DFT results

Crystal & Case & Method & Remark & Result \\
\hline
freestanding HfO$_{2}$ membrane with (100) faces and 6 cation layers, derived from the polar oIII polymorph (Pca2_1) & polar axis c, with 2 × (O replaced by NH) on each face per 25 Å² cell & LDA on r2SCAN+rVV10 geometries & not checked against measurements & specific surface energy (mean of both faces, relative to the crystal and free NH3 and H2O at 0 K) 3.08 J/m2; energy with respect to the bulk monoclinic (P21/c) phase and isolated NH$_{3}$ and H$_{2}$O molecules at 0 K 859.0 meV per cation; ΔE$_{bulk}$ of the parent phase relative to the m-phase (P21/c) 48.6 meV per cation; E$_{sub}$ per O replaced by NH (referenced to the clean slab, NH$_{3}$ consumed, H$_{2}$O formed, negative if favored) 0.924 eV \\
a free-standing (-111) film of 5 cation layers cut from monoclinic (P21/c) ZrO2 & 1×2 cell, bare & LDA on r2SCAN+rVV10 geometries & not checked against measurements & specific surface energy (mean of both faces) 1.29 J/m2; excess energy over the monoclinic bulk crystal (space group P21/c) 358.3 meV per cation; absolute difference in E$_{vac}$ between the top and bottom surfaces 0.00 eV \\
a free-standing (-101) film of 8 cation layers cut from monoclinic (P21/c) Hf0.5Zr0.5O2 & Hf and Zr in alternate planes, with 1 HF taken up on each face per 35 Å² cell & one-shot HSE06 on r2SCAN+rVV10 orbitals and geometries & not checked against measurements & specific surface energy (mean of both faces, relative to the crystal and free HF at 0 K) 0.30 J/m2; E$_{form}$ from bulk monoclinic P21/c and free molecular HF at 0 K 82.2 meV per cation; [E(slab + n HF) − E(bare slab) − n E(HF)]/n -2.435 eV \\